First-principles data

Calculations on CH3CNHC(a) → CH3CNC(a) + H(a) on the Ru(0001) facet with r2SCAN+rVV10//rev-vdW-DF2 (remark: not checked against measurements) yield a reaction energy relative to isolated adsorbed species, without coadsorbate interactions of -0.22 eV.
Calculations on dissociation of adsorbed Rh(cyclo[CH$_{2}$CH$_{2}$CHCHCH$_{2}$CHCHCH]) into Rh* and cyclo[CH$_{2}$CH$_{2}$CHCHCH$_{2}$CHCHCH]* on Rh(211) with RPBE//rev-vdW-DF2 (remark: this method puts whole depositions too far uphill) yield a reaction energy relative to isolated adsorbed species, without coadsorbate interactions of 0.14 eV.
With RPBE//rev-vdW-DF2, we obtain for the elementary step CH$_{3}$CHCH* + * → CH$_{3}$CCH* + H* on Ni(111) (remark: not checked against measurements) a reaction energy relative to isolated adsorbed species, without coadsorbate interactions of -0.46 eV.
Calculations on CH$_{3}$NH(ads) → CH$_{3}$(ads) + NH(ads) on mixed-terminated (N/Ti) TiN(100) with RPBE//rev-vdW-DF2 (remark: not checked against measurements) yield a reaction energy relative to isolated adsorbed species, without coadsorbate interactions of 0.52 eV.
Calculations on the reaction HfCp(NMe2)3 → Hf(C5H5)(NMe2)2* + NMe2* (dissociative adsorption) on clean Si(100)-p(2×2) with buckled dimers (1.18 nm² cell) with RPBE//r2SCAN+rVV10 (remark: not checked against measurements) yield a reaction energy from separated reactants to product of -0.74 eV and a ΔE$_{rxn}$ from the separated reactants to the product, at the most favourable site found of -1.15 eV.
With rev-vdW-DF2//r2SCAN+rVV10, we obtain for the reaction [CH3O3S]* + HfCp(NMe2)3 → NMe2* + [CH3O3S]Hf(C5H5)(NMe2)2 (HfCp(NMe2)3 = (cyclopentadienyl)tris(dimethylamido)hafnium) at a full inhibitor layer of methanesulfonic acid (bound by MeSO3H + OH* → CH3SO3* + H2O; 3.4 per nm²) on a-SiO$_{2}$ with a surface OH coverage of 4.1 per nm² (1.45 nm² cell) (remark: not checked against measurements; one patch of a glass that a learned potential made; the slab has a lower form) a ΔE$_{r}$ for forming the adsorbed products from the non-interacting reactants of -1.22 eV and a reaction energy from the separated reactants to the separated products of -0.47 eV.
With ωB97M-V//r2SCAN+rVV10, we obtain for the reaction O-H* + Mo(NtBu)2(NMe2)2 → O-Mo(NtBu)2(NMe2)* + HNMe2 (Mo(NtBu)2(NMe2)2 = bis(tert-butylimido)bis(dimethylamido)molybdenum) at a full inhibitor layer of acetylacetone (enol) (bound by Hacac + OH* → C5H7O2* + H2O; 3.6 per nm²) on a-Al$_{2}$O$_{3}$ with a surface OH coverage of 7.2 per nm² (1.11 nm² cell) (remark: not checked against measurements; a surface atom is drawn up, over an unknown barrier; one patch of a glass that a learned potential made; the slab has a lower form) a ΔE$_{r}$ for forming the adsorbed products from the non-interacting reactants of -0.19 eV and a reaction energy from the separated reactants to the separated products of -0.48 eV.
With rev-vdW-DF2 on r2SCAN+rVV10 geometries, we obtain for the reaction Si-N + H2O → Si-OH + H-N of one molecule with one Si-N bond in hydrogenated amorphous silicon nitride (SiN:H) with 20% H (modelled as Si44N62H26) (at one 1.76 Å bond picked as typical, with the attacked Si bonded to 4 N, and the leaving N to 3 Si at angles of 120° and 122° to the bond) (remark: the same calculation in r2SCAN+rVV10 missed its lab check on reaction energies; the glass is a bond-switching model; other bonds change too; the attacked bond doesn't fully break) a Δ$_{r}$E relative to the infinitely separated molecule and glass, negative if exoergic of 1.44 eV.
Calculations on the decomposition SiFCH3* → SiCH3* + F* over Si-terminated IrSi(011), indexed with b < a < c with optB88-vdW//rev-vdW-DF2 (remark: not checked against measurements) yield a reaction energy relative to isolated adsorbed species, without coadsorbate interactions of 0.08 eV.
With r2SCAN+rVV10, we obtain for the reaction SiH3(NiPr2) → SiH2(NiPr2)* + H* (SiH3(NiPr2) = (diisopropylamino)silane) at a full inhibitor layer of (dimethylamino)trimethylsilane (bound by SiMe3(NMe2) → SiC5H14N* + ½ H2; 2.0 per nm²) on bare (110) face of tungsten (1.48 nm² cell) (remark: not checked against measurements; other bonds change too; the inhibitors move aside, over an unknown barrier) a ΔE$_{r}$ for forming the adsorbed products from the non-interacting reactants of -2.88 eV.
With r2SCAN+rVV10//rev-vdW-DF2, we obtain for the reaction Al(C2H5)F* → Al(C2H5)* + F* on Al/Ir-terminated IrAl(110) (remark: this method puts whole depositions too far uphill) a reaction energy relative to isolated adsorbed species, without coadsorbate interactions of 0.95 eV.
With optB88-vdW//rev-vdW-DF2, we obtain for cyclo[CH(SiH$_{3}$)CHCHCHCH]* dissociation to cyclo[CH(SiH$_{2}$)CHCHCHCH]* + H* over the Sc/Si-terminated (010) surface of ScSi (indexed with c < a < b) (remark: not checked against measurements; the program warned about an electronic state) a reaction energy relative to isolated adsorbed species, without coadsorbate interactions of -0.18 eV.
With RPBE//rev-vdW-DF2, we obtain for the surface reaction CH$_{3}$F_ads → CH$_{3}$_ads + F_ads on CoAl(110), Al/Co termination (remark: not checked against measurements) a reaction energy relative to isolated adsorbed species, without coadsorbate interactions of -1.14 eV.
With rev-vdW-DF2, we obtain for the reaction Ta((CH3)3CN)(N(CH3)2)2(NH2)* + H* → Ta((CH3)3CN)(N(CH3)2)(NH2)* + HN(CH3)2* on N-terminated ε-TaN(10-11) (remark: this method puts whole depositions too far uphill) a reaction energy relative to isolated adsorbed species, without coadsorbate interactions of -0.44 eV.
Calculations on the etch step H(g) → H (on the site's own Si), with the surface's Ge-Si (the named bond) parted (the first reaction of H• near the Si-Ge back bond of (*Ge)2SiH2; once the site has reacted with 1 H2) on Si0.5Ge0.5(100)-(2×1), with one H on each dimer atom (at a site where one Si atom starts bonded to H at 1.49, H at 1.49, Ge at 2.38, Ge at 2.38 Å, 1.22 nm² cell) with rev-vdW-DF2//r2SCAN+rVV10 (remark: not checked against measurements; one random arrangement of the alloy) yield a reaction energy relative to the separated reactants of -1.40 eV.
With rev-vdW-DF2, we obtain for the reaction NiCp2* → Ni(cyclo[CCHCHCHCH])(Cp)* + H* on Ni-terminated δ-Ni2Si(100) (axes b < a < c) (remark: this method puts whole depositions too far uphill) a reaction energy relative to isolated adsorbed species, without coadsorbate interactions of -2.35 eV.
Calculations on the elementary step AlCl$_{2}$* + * → AlCl* + Cl* on Cu(111) with RPBE//rev-vdW-DF2 (remark: this method puts whole depositions too far uphill) yield a reaction energy relative to isolated adsorbed species, without coadsorbate interactions of 0.31 eV.
Calculations on the reaction O-H* + MoOCl4 → O-MoOCl3* + HCl on amorphous Si$_{2}$N$_{2}$O (1.7 NH$_{2}$/nm², 3.4 OH/nm², 3.4 NH/nm²) (1.18 nm² cell) with HSE06-D3(BJ)//r2SCAN+rVV10 (remark: not checked against measurements; its edge-sharing tetrahedra may be unusually reactive; one patch of a glass that a learned potential made; the adsorbed by-product has given its proton to another atom; the slab has a lower form) yield a ΔE$_{r}$ for forming the adsorbed products from the non-interacting reactants of -1.39 eV and a product desorption energy of 0.72 eV.
With optB88-vdW//rev-vdW-DF2, we obtain for the decomposition of adsorbed Al(CH$_{3}$CH(CH$_{2}$)CH$_{3}$)2(Me-amd) to adsorbed Al(CH$_{3}$CH(CH$_{2}$)CH$_{3}$)2 and adsorbed Me-amd on the Al/Ni-terminated (110) surface of NiAl (Me-amd: N,N'-dimethylacetamidinate) (remark: this method puts whole depositions too far uphill) a reaction energy relative to isolated adsorbed species, without coadsorbate interactions of -0.02 eV.
With RPBE//rev-vdW-DF2, we obtain for AlCl* → Al* + Cl* on RhAl(110) (Al/Rh termination) (remark: this method puts whole depositions too far uphill) a reaction energy relative to isolated adsorbed species, without coadsorbate interactions of 1.17 eV.
Calculations on cleavage of iodine from surface-bound AlFI$_{3}$, with AlFI$_{2}$ and I both staying adsorbed, on Al$_{3}$Ti(110) terminated by aluminum with optB88-vdW//rev-vdW-DF2 (remark: this method puts whole depositions too far uphill) yield a reaction energy relative to isolated adsorbed species, without coadsorbate interactions of -0.74 eV.
With optB88-vdW//rev-vdW-DF2, we obtain for the reaction Pt(acac)* + H* → Pt* + Hacac* on Pt(111) (Hacac: acetylacetone (enol), acac: acetylacetonate) (remark: this method puts whole depositions too far uphill) a reaction energy relative to isolated adsorbed species, without coadsorbate interactions of 0.36 eV.
With r2SCAN+rVV10//rev-vdW-DF2, we obtain for cyclo[C(CH$_{2}$CH$_{3}$)(O)CHCHCHCH]* + * → cyclo[C(CH$_{2}$CH$_{3}$)(O)CHCCHCH]* + H* over Ir(211) (remark: not checked against measurements) a reaction energy relative to isolated adsorbed species, without coadsorbate interactions of 0.40 eV.
With r2SCAN+rVV10//rev-vdW-DF2, we obtain for the surface reaction SiCl$_{2}$I$_{2}$(a) → SiClI$_{2}$(a) + Cl(a) on the Si termination of TiSi(210) (unit cell axes b < c < a) (remark: not checked against measurements; an adsorbate has partly split) a reaction energy relative to isolated adsorbed species, without coadsorbate interactions of -0.83 eV.
With r2SCAN+rVV10//rev-vdW-DF2, we obtain for the reaction Al(N(CH3)2)I* → Al(N(CH3)2)* + I* on Al-terminated γ-TiAl(110) (remark: this method puts whole depositions too far uphill; the slab's lower magnetic state isn't used) a reaction energy relative to isolated adsorbed species, without coadsorbate interactions of 0.83 eV.
Calculations on the reaction Hf-N + H2O → Hf-OH + H-N of one molecule with one Hf-N bond in amorphous-phase Hf$_{2}$Si$_{2}$O$_{5}$N$_{2}$ (at one 2.01 Å bond picked for a low transition state, with the attacked Hf bonded to 3 O and 2 N, and the leaving N to 4 Hf at angles of 96°, 103° and 151° to the bond) with PBE0-D3(BJ) on r2SCAN+rVV10 geometries (remark: the same calculation in r2SCAN+rVV10 missed its lab check on reaction energies; a learned potential made the glass; other bonds change too; the search is unsure in glasses with a metal; the attacked bond doesn't fully break) yield a Δ$_{r}$E relative to the infinitely separated molecule and glass, negative if exoergic of -1.59 eV.
With RPBE//rev-vdW-DF2, we obtain for the reaction SiCl2SiCl3* → SiCl3* + SiCl2* on Co/Si-terminated CoSi(100) (remark: not checked against measurements; an adsorbate has partly split) a reaction energy relative to isolated adsorbed species, without coadsorbate interactions of -0.38 eV.
With RPBE//rev-vdW-DF2, we obtain for B2* dissociation to 2 B* on Mo(110) (remark: not checked against measurements) a reaction energy relative to isolated adsorbed species, without coadsorbate interactions of 0.27 eV.
With RPBE//rev-vdW-DF2, we obtain for the formation of Co(acac)* and acac* from Co(acac)2* on Co(0001) (acac: acetylacetonate) (remark: this method puts whole depositions too far uphill) a reaction energy relative to isolated adsorbed species, without coadsorbate interactions of 0.00 eV.
Calculations on the reaction Ni(acac)* → Ni(CH3C(O)CHC(CH2)O)* + H* on Si-terminated NiSi2(111) (acac: acetylacetonate) with rev-vdW-DF2 (remark: this method puts whole depositions too far uphill) yield a reaction energy relative to isolated adsorbed species, without coadsorbate interactions of -0.06 eV.
With rev-vdW-DF2, we obtain for the reaction CHC(CH)CH* → CHCCH* + CH* on Si-terminated hexagonal MoSi2(10-11) (remark: not checked against measurements) a reaction energy relative to isolated adsorbed species, without coadsorbate interactions of 0.02 eV.
With r2SCAN+rVV10//rev-vdW-DF2, we obtain for the dissociation of adsorbed SiH$_{3}$SiHSiH$_{3}$ into adsorbed SiH$_{3}$SiH and SiH$_{3}$ on Si-terminated C49 TiSi$_{2}$(021) (lattice parameters a < c < b) (remark: not checked against measurements) a reaction energy relative to isolated adsorbed species, without coadsorbate interactions of -0.79 eV.